{"formula": "NiRh2Zn3", "sg": "P-3m1", "xc": "DFT (r2SCAN)", "net moment [μB/atom]": 0.0}
{"formula": "AuSbAs", "sg": "P213", "xc": "r²SCAN+rVV10", "net moment [μB/atom]": 0.0}
{"formula": "grumiplucite (Bi2HgS4)", "xc": "r²SCAN+rVV10", "net moment [μB/atom]": 0.0}
{"formula": "HgGeN2", "sg": "Pna21", "xc": "r²SCANh", "net moment [μB/atom]": 0.0}
{"formula": "LiBiSiO4", "sg": "Pnma", "xc": "hybrid DFT (HSE06)", "net moment [μB/atom]": 0.0}
{"formula": "MnFeB3", "sg": "Cmcm", "xc": "DFT (r2SCAN)", "net moment [μB/atom]": 0.0}
{"formula": "inverse spinel FeGa2O4", "sg": "Imma", "xc": "DFT (r2SCAN)", "net moment [μB/atom]": 0.0}
{"formula": "elpasolite Cs2KCuF6", "xc": "r²SCAN+U", "net moment [μB/atom]": 0.0}
{"formula": "K2PbBe2F8", "sg": "R-3m", "xc": "r²SCAN+rVV10", "net moment [μB/atom]": 0.0}
{"formula": "cadmoindite (CdIn2S4)", "xc": "DFT (r2SCAN)", "net moment [μB/atom]": 0.0}
{"formula": "Cu3SiS4", "sg": "Pmn21", "xc": "DFT (r2SCAN)", "net moment [μB/atom]": 0.0}
{"formula": "CaSi2O5", "sg": "P-1", "xc": "DFT (r2SCAN)", "net moment [μB/atom]": 0.0}
{"formula": "HfSn", "sg": "P213", "xc": "DFT (r2SCAN)", "net moment [μB/atom]": 0.0}
{"formula": "Cu2BeGeS4", "sg": "I-4", "xc": "hybrid DFT (HSE06)", "net moment [μB/atom]": 0.0}
{"formula": "Ag2GaBS4", "sg": "I-4", "xc": "r²SCAN+rVV10", "net moment [μB/atom]": 0.0}
{"formula": "SrMg2O3", "sg": "P-3m1", "xc": "DFT (r2SCAN)", "net moment [μB/atom]": 0.0}